Computed values

Compound & Space group & Method & V/N [Å³ per atom] \\
\hline
AgHgRu$_2$O$_7$ & Imma, No. 74 & DFT (r2SCAN) & 12 \\
RaNb$_2$O$_6$ & Fd$\bar{3}$m, No. 227 & DFT (r2SCAN) & 15 \\